{"formula": "LaAu", "sg": "Cmcm, orthorhombic", "xc": "vdW-DF2", "DOS within ~0.2 eV of EF [states/eV per atom]": 0.900, "mean carrier speed at the Fermi energy [10⁵ m/s]": 4.111}
{"formula": "Ba2In2O5", "sg": "Ima2", "xc": "WC", "remark": "doubtful", "mh* (harmonic average over directions) [mₑ]": 0.742}
{"formula": "HgZnSSe", "sg": "P3m1, trigonal", "case": "(0001) biaxial strain, ε = -4.5%", "xc": "DFT-PBE", "V/N [Å³/atom]": 24}
{"formula": "zinc-blende BP", "sg": "F-43m", "experiment": "Poisson's ratio = 0.19, Knoop hardness = 3200 kgf/mm² (100 g load), Debye temperature = 985 K", "xc": "DFT-PBE", "Poisson's ratio νH in the Hill approximation": 0.117, "Vickers hardness (empirical model) [GPa]": 25.02, "polycrystalline longitudinal elastic wave velocity vl [km s⁻¹]": 11.36, "speed of sound (shear waves, polycrystal) [km s⁻¹]": 7.485, "Debye temperature (elastic) [K]": 1074}
{"formula": "Ta2O5 (tantala)", "sg": "P-1, triclinic", "case": "cell parameters taken from V2O5", "xc": "DFT-PBEsol", "nearest-neighbor distance averaged over all atoms [Å]": 1.815, "first-shell ⟨d⟩ at the Ta site [Å]": 1.885}
{"formula": "Ge2Ti2Te5", "sg": "P-3m1, trigonal", "case": "uniaxially strained by +3% along [11-20]", "xc": "rev-vdW-DF2", "a [Å]": 3.827, "c-axis length [Å]": 18.27, "calculated density [g/cm^3]": 6.204, "nearest-neighbor distance averaged over all atoms [Å]": 2.822, "shortest bond length from Ge to its first coordination sphere [Å]": 2.920, "maximum first-shell bond length around germanium [Å]": 3.254}
{"formula": "Mg2CrBiO6", "sg": "Cmcm", "xc": "PBE+U", "a [Å]": 8.018, "unit cell dimension b [Å]": 12.55, "c-axis length [Å]": 5.461}
{"formula": "Ta4NbCrC4", "sg": "C2/m", "xc": "DFT-PBE", "mean distance between the chromium site and the 6 closest atoms [Å]": 2.188}
{"formula": "MoS2 (molybdenum disulphide)", "case": "isolated sheet, uniaxial ΔL/L0 = +0.8% along the in-plane direction orthogonal to a shortest lattice vector", "xc": "DFT-PBEsol", "energy difference ΔE with respect to the unstrained lattice [meV/atom]": 0.708, "uniaxial membrane stress (negative in compression) [N/m]": 1.053}
{"formula": "ZrOS", "sg": "P213", "case": "-0.75% uniaxial strain along [111]", "xc": "PET-MAD-S 1.6 (machine-learned potential)", "energy difference ΔE with respect to the unstrained lattice [meV/atom]": 0.451, "uniaxial stress (tension positive) [GPa]": -1.210}
{"formula": "Hf2Si3C4Ge", "sg": "R3m, rhombohedral", "case": "(0001) biaxial strain, ε = +1.5%", "xc": "DFT-PBE", "DOS within ~0.2 eV of EF [states/eV per atom]": 0.168}
{"formula": "B2 cobalt monosilicide", "xc": "DFT-PBEsol", "DOS within ~0.2 eV of EF [states/eV per atom]": 0.871, "mean carrier speed at the Fermi energy [10⁵ m/s]": 2.547, "spin polarization P close to the Fermi level [%]": -55.27, "largest local spin magnetic moment μ_spin [Bohr magnetons]": 0.528}
{"formula": "K2WCl6 (potassium hexachlorotungstate(IV))", "sg": "Fm-3m, cubic", "case": "(001) biaxial strain, ε = -1%", "xc": "rev-vdW-DF2", "DOS within ~0.2 eV of EF [states/eV per atom]": 1.106}
{"formula": "MgCuO2", "sg": "P-6m2, hexagonal", "xc": "SevenNet-l3i5 (machine-learned potential)", "E_form [eV per atom]": -1.6}
{"formula": "Cr2HfZrN4", "sg": "Cmmm, orthorhombic", "case": "-4.5% biaxial strain in (001), no Poisson relaxation", "xc": "DFT-PBE", "DOS within ~0.2 eV of EF [states/eV per atom]": 0.310, "spin polarization P close to the Fermi level [%]": -2.10, "largest local spin magnetic moment μ_spin [Bohr magnetons]": 2.475, "energy difference ΔE with respect to the unstrained lattice [meV/atom]": 89.40, "avg. in-plane stress (+ = tension) [GPa]": -32.75}
{"formula": "Cd8S3Se5", "sg": "C2/m, monoclinic", "xc": "PET-MAD-S 1.6 (machine-learned potential)", "wavenumber of the lowest-lying optical phonon at the Brillouin zone centre (negative if imaginary) [cm^-1]": 40.35}